DFT results

- reaction Al(EtCp)Cl2* → Al(EtCp)Cl* + Cl* on Al-terminated NiAl(100): rev-vdW-DF2 (remark: this method puts whole depositions too far uphill; an adsorbate's ring lies on the surface, and has nearly left its metal) reaction energy at infinite separation of the adsorbed species -0.15 eV